compound, system, theory, remark, "Fermi level above EV at which the stable charge state changes between 0 and -1, for the lowest-energy defect orientation at -1% strain under uniaxial stress along [100] [eV]", "Fermi level above EV at which the stable charge state changes between 0 and -1, for the lowest-energy defect orientation at +1% strain under uniaxial stress along [100] [eV]"
rhombohedral AlLaO3, "(V(O)–Hf(Al)) defect complex, in its lowest form at each charge", HSE06, "rough, as the host's stress is far from linear; the supercell may bias an open shell's anisotropy; a charge isn't stable at this strain; not checked against measurements", 5.178, 5.175